Calculated properties

Within HISS, an O vacancy with added NH near the a-HfO2/a-In2O3 interface (2.0 Å into the a-HfO2 from interface 1) (remark: one site in one model; shallow levels aren't counted; the passivant doesn't stay bonded at the defect; the defect moves or rebonds away from this site; a nearby site is lower; a lower state of another sort isn't counted; includes a wider rearrangement of the stack; a more oxidized form may be more stable) is found to have a q(EF = E_VBM), a-In2O3 of 6 e.